Simulation summary

wurtz-kesterite Li2ZnSnS4 by DFT (r2SCAN) => B0 42 GPa
Ba2NiH5 (I4mm) by PBEsol+DMFT at 600 K with a fixed double counting => smaller of the magnetic-ion shares of the valence and conduction band edge states in DMFT, taken as 0 when no gap exists or a wide band sets it 0.00 %
Cr2IrB2 (Pnnm, orthorhombic) by DFT (r2SCAN) => maximum atomic magnetic moment μ_max 1.88 μ_B, Js 0.07 T, magnitude of the spin polarisation P at the Fermi energy 10 %
C6H5OF (P2_1, monoclinic) by G0W0 with the Bethe-Salpeter equation (from r²SCAN) => calculated optical energy gap from BSE on top of G0W0 4.65 eV, G0W0-BSE energy of the first direct exciton 4.65 eV, calculated exciton binding energy Eb accounted for in the optical band gap 2.00 eV, S1 exciton binding energy on the G₀W₀ band structure 2.00 eV